Calculated properties

Crystal	Symmetry	Functional	Remark	Mixing enthalpy with respect to P-1 BaCrP2O7 and P-1 BaMnP2O7 [meV atom⁻¹]
CrMnBa2P4O14	P1	N12	doubtful: it includes the strain energy of another functional's geometry	2.018